Computed values

Task: estimate the RPBE result for a silicon dangling bond back-bonded to three silicon atoms near the interface of HfSiO4 with Si(001) (0.6 Å into the Si from interface 1, the upper (001) face of Si against HfSiO4, total charge 0, reaction: Si• + H2S → Si-SH + H) (remark: one path at one site in one model; the released atom ends up bonded, not free; an end point may not be fully relaxed; not checked against measurements).
Answer: final-state energy relative to the isolated neutral dangling bond and gas-phase H2S 1.51 eV